DFT results

Compound, Symmetry, expt., Functional, Shear modulus [GPa], Young's modulus [GPa]
tantalum oxide (Ta2O5), "C2221, No. 20", "Ta2O5 (amorphous): Young's modulus = 140 GPa (film); Ta2O5 (phase not stated): shear modulus = 58 GPa (effective C44 of textured sputtered film, surface acoustic waves)", r2SCAN, 101, 260
tantalum iridium silicide (TaIr4Si), "P21/m, No. 11", -, r2SCAN, 152, 393